{"formula": "KB4O6", "sg": "R-3", "xc": "r²SCAN", "magnetic moment per atom [Bohr magnetons per atom]": 0.0}
{"formula": "CaMgCd2Te4", "sg": "I-4", "xc": "r²SCAN", "magnetic moment per atom [Bohr magnetons per atom]": 0.0}